DFT results

Q: What does revPBE+D3 give for c-BAs?
A: The electronic part of the relative permittivity (εel) is 9.68.